According to PET-MAD-S 1.6 (machine-learned potential), monoclinic HfZr₃C₂N₂ (C2) has a ΔE_mix vs. I4/mmm HfZr₃N₄ and I4/mmm HfZr₃C₄ of -70.78 meV/atom.